Computed values

Nb(110) with 4.9 Cl/nm² on the terrace, etch step *NbOCl2 + *Cl → NbOCl3(g) (the Nb is an adatom, and takes Cl from the terrace), 1.23 nm² surface cell / r2SCAN+rVV10 / r(Nb-Cl) at the TS, bond formed: 3.12 Å / r‡(Nb-Cl), shorter of two cleaved bonds: 2.59 Å / Nb–Cl distance at the saddle point, longer of two bonds broken by the reaction: 3.36 Å / minimum possible magnitude of the TS imaginary frequency: 39 cm⁻¹
zinc-blende GeSi, Oᵢ defect / HSE (remark: a further charge may be stable; a lower state may be missing; this method missed its lab check) / only thermodynamically stable charge state: 0.00 e
the gas-phase ion-pair formation e⁻ + YMeCl2 → YMeCl⁺ + Cl⁻ + e⁻ / ωB97M-V//ωB97X-D3(BJ) (remark: not checked against measurements) / Eth (thermochemical, 0 K): 7.93 eV
clean strained Si(001)-(2×1), ε∥ = −3.0%, reaction C (second layer) + Si (top layer) → C (top layer) + Si (second layer) (direct exchange between the top two layers; the two bonded atoms swap places directly, with no adatom or vacancy to help), 2.22 nm² surface cell / r2SCAN+rVV10 (remark: a bare dimer is flat rather than buckled in some state) / E_ZPE(TS) − E_ZPE(initial state): -0.03 eV / zero-point energy correction to the reaction energy: 0.03 eV
the gas-phase dissociative ionization e⁻ + SnEtCl → SnCl⁺ + C2H5 + 2 e⁻ / CCSD(T)//ωB97X-D3(BJ) (remark: not checked against measurements) / Eth (thermochemical, 0 K): 9.36 eV
oxygen vacancy near the a-SiO₂/a-InGaZnO₄ interface, layer: amorphous SiO₂, distance from interface 2: 5.6 Å, bonded atoms: 2 Si / HSE (remark: one site in one model; shallow levels aren't counted) / thermodynamically stable charge state with EF at the valence band maximum of amorphous InGaZnO₄: 2 e / stable charge q with the Fermi energy at the amorphous InGaZnO₄ conduction-band edge: 0.00 e
Ta5Ni4P4 [I4/m], r2SCAN structure / r2SCAN+SOC + Boltzmann transport with a constant mean free path (remark: the same calculation in r2SCAN missed its lab check) / ordinary RH at 295 K (H ∥ a, low-field limit, negative if electron-like): 3.13 ×10⁻¹⁰ m³/C / low-field ordinary Hall coefficient RH at 295 K for B ∥ c: 0.307 ×10⁻¹⁰ m³/C / ordinary ⟨RH⟩ (295 K, B → 0, orientation average): 2.19 ×10⁻¹⁰ m³/C
amorphous In-Ga-Zn oxide (In:Ga:Zn = 1:2:1), O atom (bonded to 2 Ga and 2 Zn; 3.61 Å from the defect) at interstitial H (charge -1; as H on metal; nearest metals Ga at 1.7 Å, Zn at 1.7 Å, Ga at 2.5 Å, Zn at 2.7 Å and Ga at 3.0 Å) / LAK on r2SCAN geometries (remark: such values missed their lab check; a learned potential made the glass; usually not the lowest form at this charge; includes a lasting rearrangement of the glass; the sign means little, as η is near 1) / ¹⁷O quadrupolar coupling constant C_Q: 3.57 MHz
rock salt AlN with Zn on 12.5% of the cation sites and Hf on 12.5% of the cation sites, stress-free, one quasi-random Al36Zn6Hf6N48 cell / LDA (remark: the same calculation in r2SCAN+rVV10 missed its lab check) / energy referenced to the wurtzite polymorph: 168.9 meV per formula unit
beta-silicon nitride, Au_Si defect, charge 0, spin 1/2, about C1 symmetry, nucleus: N with 2 Si at 1.69 Å and 1 Au at 2.14 Å, with the most spin / DD-PBE0 on HSE06 geometries (remark: the ground state is unsure) / ¹⁴N isotropic hyperfine coupling constant: 44.3 MHz / dipolar hyperfine coupling T of ¹⁴N (A∥ = A_iso + 2T): 18.6 MHz / e²Qq/h (¹⁴N): 3.78 MHz / integrated spin magnetization in the atom's Voronoi volume: 0.365 electrons
HfCl₄ on unpassivated, bare Pt(111), intact molecule, surface coverage 0.94 nm^-2 / r2SCAN+rVV10 (remark: this method missed its lab check) / E_ads (negative for stable adsorption): -2.01 eV
gas-phase ligand-exchange reaction SnCl₄ + SiH₂Cl₂ → SnHCl₃ + SiHCl₃ / ωB97X-D3(BJ) / length of the reacting Sn–Cl bond in the first reactant: 2.28 Å / MBO of the reacting Sn–Cl bond in reactant 1: 1.04 / Hirshfeld charge of Sn in the first reactant: 0.56 e / R_Si–H (reacting bond in reactant 2): 1.47 Å / Mayer bond order in reactant 2 of the Si–H bond involved in the reaction: 0.94 / Hirshfeld partial charge on the Si atom of the second reactant: 0.35 e